formula	case	method	remark	result
amorphous oxide of In and Ga in the atomic ratio 1:5	Ga atom (bonded to 5 O; 3.02 Å from the defect) at interstitial H (charge +1; as a hydroxyl; nearest metals Ga at 2.2 Å, Ga at 2.5 Å, In at 2.6 Å, Ga at 2.8 Å and Ga at 3.0 Å)	HSE06 on r2SCAN geometries	such values missed their lab check; a learned potential made the glass	NQCC C_Q for Ga-71 -14.2 MHz
amorphous oxide of Ga and Zn in the atomic ratio 2:1	Ga atom (bonded to 5 O; 3.29 Å from the defect) at an O vacancy holding one H (charge -1; as H on metal; the missing O was bonded to 2 Ga and 1 Zn; nearest metals Ga at 1.7 Å, Zn at 2.0 Å, Ga at 2.5 Å, Zn at 3.0 Å and Ga at 3.1 Å)	r²SCAN	such values missed their lab check; a learned potential made the glass; metals trap two of the electrons	NQCC C_Q for Ga-71 10.7 MHz; quadrupole asymmetry parameter η 0.80
a-InGaZnO (In:Ga:Zn = 1:4:1)	Ga atom (with a share of the trapped electrons; neighbours O at 1.83, 1.88 and 1.94 Å; nearest metal Zn at 2.40 Å; 1.74 Å from the defect) at an O vacancy (charge 0; the missing O was bonded to 1 Ga and 2 Zn; nearest metals Zn at 1.5 Å, Ga at 1.7 Å, Zn at 1.9 Å, Ga at 3.2 Å and In at 3.6 Å)	HSE06 on r2SCAN geometries	such values missed their lab check; a learned potential made the glass; includes a lasting rearrangement of the glass	NQCC C_Q for Ga-71 -20.3 MHz; quadrupole asymmetry parameter η 0.88
amorphous oxide of Ga and Zn in the atomic ratio 1:2	Ga atom (bonded to 6 O; to 5 O without the defect; 2.44 Å from the defect) at interstitial H (charge -1; as a hydroxyl; nearest metals Ga at 2.4 Å, Ga at 2.6 Å, Zn at 2.6 Å, Zn at 2.8 Å and Zn at 3.0 Å)	LAK on r2SCAN geometries	such values missed their lab check; a learned potential made the glass; metals trap two of the electrons, and in HSE06 such forms are almost never as stable as charge +1; the sign means little, as η is near 1	NQCC C_Q for Ga-71 -15.2 MHz
amorphous oxide of Ga and Zn in the atomic ratio 5:1	Ga atom (bonded to 5 O at 1.89 to 2.01 Å), defect-free, melt-quenched sample 8	r2SCAN with semicore states	such values missed their lab check; a learned potential made the glass; the sign means little, as η is near 1	NQCC C_Q for Ga-71 12.9 MHz
amorphous Ga2O3	Ga atom (bonded to 4 O at 1.82 to 1.89 Å), defect-free, quenched sample 7	r2SCAN with semicore states	such values missed their lab check; a learned potential made the glass	NQCC C_Q for Ga-71 -11.9 MHz
amorphous In-Ga oxide (In:Ga = 2:1)	Ga atom (bonded to 5 O; 3.91 Å from the defect) at an O vacancy (charge 0; the missing O was bonded to 2 In and 1 Ga; nearest metals Ga at 1.5 Å, In at 1.9 Å, In at 2.4 Å, In at 3.2 Å and Ga at 3.3 Å)	r²SCAN	such values missed their lab check; a learned potential made the glass	NQCC C_Q for Ga-71 9.3 MHz; quadrupole asymmetry parameter η 0.87
a-InGaZnO (In:Ga:Zn = 1:3:6)	Ga atom (bonded to 4 O; 2.39 Å from the defect) at interstitial H (charge -1; as a hydroxyl; nearest metals Zn at 2.2 Å, Zn at 2.4 Å, Ga at 2.4 Å, Zn at 2.7 Å and Zn at 2.8 Å)	HSE06 on r2SCAN geometries	such values missed their lab check; a learned potential made the glass; metals trap two of the electrons, and in HSE06 such forms are almost never as stable as charge +1; includes a lasting rearrangement of the glass	NQCC C_Q for Ga-71 18.9 MHz
amorphous Ga-Zn oxide (Ga:Zn = 1:1)	Ga atom (bonded to 4 O; 3.66 Å from the defect) at interstitial H (charge +1; as a hydroxyl; nearest metals Zn at 2.3 Å, Ga at 2.3 Å, Zn at 2.4 Å, Ga at 2.6 Å and Ga at 2.6 Å)	r²SCAN	such values missed their lab check; a learned potential made the glass	NQCC C_Q for Ga-71 -8.7 MHz; quadrupole asymmetry parameter η 0.60
amorphous oxide of In and Ga in the atomic ratio 1:2	Ga atom (with a share of the trapped electrons; neighbours O at 1.89, 1.90 and 1.90 Å; nearest metal In at 2.70 Å; 1.47 Å from the defect) at an O vacancy (charge 0; the missing O was bonded to 1 In and 2 Ga; nearest metals Ga at 1.5 Å, In at 1.5 Å, Ga at 2.5 Å, Ga at 3.3 Å and In at 3.4 Å)	HSE06 on r2SCAN geometries	such values missed their lab check; a learned potential made the glass	NQCC C_Q for Ga-71 -16.0 MHz; quadrupole asymmetry parameter η 0.57
a-InGaZnO (In:Ga:Zn = 2:3:1)	Ga atom (bonded to 4 O at 1.80 to 1.86 Å) (the higher in coupling of 2 such), defect-free, melt-quenched sample 7	LAK on r2SCAN geometries	such values missed their lab check; a learned potential made the glass	NQCC C_Q for Ga-71 18.6 MHz
a-InGaZnO (In:Ga:Zn = 1:2:1)	Ga atom (bonded to 4 O; 2.60 Å from the defect) at an O vacancy with one H 3.3 Å away (charge -1; as H on metal; the missing O was bonded to 2 Ga and 1 Zn; the metals nearest to the vacant site are In at 1.5 Å, Ga at 1.8 Å, Zn at 2.1 Å, In at 3.2 Å and Ga at 3.3 Å)	LAK on r2SCAN geometries	such values missed their lab check; a learned potential made the glass; metals trap two of the electrons, and in HSE06 such forms are almost never as stable as charge +1; the sign means little, as η is near 1	NQCC C_Q for Ga-71 12.6 MHz
amorphous oxide of Ga and Zn in the atomic ratio 1:5	Ga atom (bonded to 4 O; 3.65 Å from the defect) at interstitial H (charge -1; as H on metal; nearest metals Zn at 1.6 Å, Zn at 1.8 Å, Zn at 3.1 Å, Zn at 3.2 Å and Ga at 3.3 Å)	r²SCAN	such values missed their lab check; a learned potential made the glass; usually not the lowest form at this charge	NQCC C_Q for Ga-71 11.4 MHz; quadrupole asymmetry parameter η 0.46
a-InGaZnO (In:Ga:Zn = 1:3:2)	Ga atom (bonded to 4 O at 1.83 to 1.85 Å) (the higher in coupling of 2 such), defect-free, melt-quenched sample 8	r2SCAN with semicore states	such values missed their lab check; a learned potential made the glass	NQCC C_Q for Ga-71 23.2 MHz
InGaZnO4 (amorphous, quench rate = 3 K/ps)	Ga atom (bonded to 4 O; 3.40 Å from the defect) at an O vacancy holding one H (charge -1; as H on metal; the missing O was bonded to 1 In, 1 Ga and 2 Zn; nearest metals Zn at 1.3 Å, Ga at 1.9 Å, Zn at 1.9 Å, In at 2.6 Å and Ga at 3.2 Å)	HSE06 on r2SCAN geometries	such values missed their lab check; a learned potential made the glass; it may ionize in a larger cell; metals trap two of the electrons, and in HSE06 such forms are almost never as stable as charge +1	NQCC C_Q for Ga-71 11.1 MHz